When InGa4Al2Sb7 [R3m, rhombohedral] (-4.5% biaxial strain in the (0001) plane, other dimensions held) is calculated with HSE06, the theoretical smallest direct gap is 0.981 eV.